Calculated properties

Within r2SCAN+U+rVV10, CrTi2O6 (space group C2/m) is found to have a heat of formation of -2.82 eV per atom.
Within HSEsol, Li2SrSiS4 (space group I-42m, #121) is found to have a theoretical electronic band gap of 3.63 eV. In the lab, it shows a band gap of 3.94 eV (tetragonal).
PaIrIn (space group Pnma, #62) (no spin) was studied in r²SCAN, where its heat of formation equals -0.67 eV per atom.
TaMn4GaAl2 (space group I4/mmm) was studied in r²SCAN, where its average volume per atom equals 14.6 A^3/atom.
ordered Mg0.5Cd0.5GeP2 (space group I-4, #82) was studied in HSE, where its theoretical smallest direct gap equals 2.15 eV.
Within PET-MAD, by classical dynamics at 300 K, AcVO4 (space group I4_1/amd, #141) (temperature: 1200) is found to have a linear thermal expansivity at room temperature by molecular dynamics using a universal machine-learned force field of 5.8 ppm/K.
Sr4Fe4O11 (space group P4/mmm) (double counting: following, kelvin: 600) was studied in PBEsol+DMFT at 600 K, where its magnetic-ion contribution to the states at the poorer edge of that gap equals 25 %.
Within a learned potential, harmonic, on a structure that the potential relaxed and DFT didn't, ScPtSi (space group P-62m, #189) is found to have a lowest zone-center optical phonon frequency (MLIP, imaginary shown as negative) of 58 1/cm, a maximum phonon frequency at Γ from a machine-learned interatomic potential (no NAC) of 397 1/cm, a lowest vibrational wavenumber among modes that double the unit cell (machine-learned force field, negative when imaginary) of 54 1/cm, a most negative phonon frequency (MLIP, 0 if no imaginary modes) of 0 1/cm, an upper limit of the phonon spectrum predicted by an ML potential of 418 1/cm and a mean phonon frequency ⟨ω⟩ (MLIP) of 218 1/cm.
Within PBEsol, Reuss's bound at 300 K, KAl(CO3)2 (space group R-3) is found to have a bulk modulus in the Reuss approximation at room temperature calculated with the PBEsol functional of 49.6 GPa.
U2ZrB2N3 (space group Cmmm) was studied in r²SCAN, where its crystallographic density D_x equals 11.10 g/cm3, its energy above the lowest-energy combination of other phases equals 85 meV per atom, its E_coh equals 6.78 eV per atom and its Fermi-level density of states equals 0.59 per eV per atom.
Within r²SCAN, Sr2ScAlO5 (space group Ima2, #46) is found to have an incompressibility of 121 GPa.
YScNi2P2 (space group Pmn21) was studied in r²SCAN, where its crystallographic density D_x equals 5.77 g/cm3, its energy above the lowest-energy combination of other phases equals 95 meV per atom, its E_coh equals 5.25 eV per atom and its Fermi-level density of states equals 0.08 per eV per atom.
CaLa2CoO6 (space group R-3) was studied in r2SCAN+U, where its average volume per atom equals 12.8 A^3/atom.
Fr2CdSnTe4 (space group I-42m, #121) was studied in the RPA on the volume (on PBEsol's orbitals), where its equilibrium volume V_0 within the random phase approximation (RPA) equals 40.08 A^3/atom.
Cs2SrMgBi2 (space group Pmc2_1, #26) was studied in r2SCAN+rVV10, where its modulus of rigidity equals 14 GPa and its Young's modulus E equals 34 GPa.
Within r2SCAN+rVV10, CsMnCl3 (space group P6_3/mmc, #194) is found to have a heat of formation of -2.03 eV per atom. In the lab, CsMnCl3 (CsMnCl3-I, rhombohedral, R-3m) shows a formation enthalpy of -228.8 kcal/mol (298 K, solution calorimetry).
Eu2Bi2S5 (space group P-3m1) was studied in r2SCAN+D3, where its total magnetic moment per atom equals 1.55 μB/atom.
Within HSE, Sr3La2I12 (space group P6/m, #175) is found to have a theoretical electronic band gap of 3.55 eV.
Within TASK, LiBF4 (space group P3_121, #152) is found to have a theoretical E_g^dir − E_g (TASK) of 0.02 eV.
Within HSEsol, Cs2MgBr4 (space group P2_1/c, #14) is found to have a theoretical smallest direct gap of 5.41 eV and a crystallographic density D_x of 3.71 g/cm3.
RuSF3 (space group Cc, #9) was studied in a study of an altermagnet's splitting in HSE06 (with r2SCAN's k-mesh correction) (remark: from a coarse k-mesh), where its average altermagnetic spin splitting (HSE06) equals 0.049 eV.
Ba2Cu2Cd2S5 (space group C2/m, #12) was studied in r²SCAN, where its crystallographic density D_x equals 5.13 g/cm3, its energy above the lowest-energy combination of other phases equals 9 meV per atom and its E_coh equals 3.86 eV per atom.
Within r²SCAN, LiOs2B (space group P6_3/mmc, #194) is found to have a theoretical electronic band gap of 0.00 eV.
Within rev-vdW-DF2, Li2ThSe3 (space group R-3, #148) is found to have a heat of formation of -1.48 eV per atom.
Sc5Ru3 (space group P6_3/mcm, #193) was studied in r²SCAN, where its total magnetic moment per atom equals 0.00 μB/atom.
Within r2SCAN+rVV10, PbThF6 (space group P-62c, #190) is found to have a theoretical electronic band gap of 5.39 eV.
Within PBE0, elpasolite Cs2KInF6 (space group Fm-3m) is found to have a theoretical smallest direct gap of 8.69 eV, a crystallographic density D_x of 4.35 g/cm3 and an energy above the lowest-energy combination of other phases of -26 meV per atom.
Within r²SCAN, Sr2MgH6 (space group P-3m1, #164) (no spin) is found to have a heat of formation of -0.54 eV per atom.
Within the spins' linear response (PBE+U, then classical Monte Carlo), GdFe4Ga2Al6 (space group Immm, #71) (transition: Curie) is found to have a T_C (linear response) of 244 K.
LuGeSi (space group I41/amd) was studied in GGA-PBE, where its theoretical electronic band gap equals 0.00 eV.
Within DD-r2SCANH with spin-orbit coupling, Cu2CdSiS4 (space group I-42m) is found to have a smallest vertical gap relative to the band gap E_g, both from DD-r2SCANH of 0.00 eV.
Within GGA-PBE, K2HgO2 (space group I4/mmm, #139) is found to have a crystallographic density D_x of 4.59 g/cm3, an energy above the lowest-energy combination of other phases of -250 meV per atom and an E_coh of 2.72 eV per atom.